Formula & Symmetry & Case & Method & Remark & Cell volume per atom [A^3/atom] \\
\hline
Co$_{4}$CuMnSn$_{2}$ & P4/mmm, tetragonal & +0.75% isotropic strain within the (001) plane & DFT-r2SCAN & doubtful: it relaxed to a cell whose proportions differ from the given one's by over 8% & 13.4 \\